| Compound | Space group | Case | Theory | Remark | Work function Φ [eV] |
|---|---|---|---|---|---|
| Heusler HfNi2Al(110) slab | - | 10.6 Å film | vdW-DF-cx | - | 4.22 |
| Ca-Y-Ru compound CaY5Ru4 | P4/mmm | (101)-oriented surface, 10.0 Å film | optB88-vdW | - | 3.47 |
| Y-Ag compound Y4Ag | I4/mmm | (101)-oriented surface, 10.4 Å film | DFT-PBEsol | - | 2.93 |
| tungsten molybdenum vanadium oxide W2MoVO8 | - | slab model of the (010) surface, about 10 Å thick (on the ordered crystal's own axes) | DFT-r2SCAN | doubtful | 5.01 |
| Nb-W-Mo compound NbW2Mo | Immm | (010)-oriented surface, 4.5 Å film | DFT-r2SCAN | - | 4.48 |
| AlTiSiN(10-10) slab | P6_3mc | 9.8 Å film | DFT-PBEsol | doubtful: a label or description may not fit the structure that was computed | 3.79 |
| Cu-Zn-Al compound Cu3ZnAl2 | Imma | (001)-oriented surface, 18.8 Å film | DFT-r2SCAN | doubtful | 4.77 |
| Ni-Cu compound Ni2Cu | C2/c | (001)-oriented surface, 10.1 Å film | DFT-r2SCAN | doubtful | 4.89 |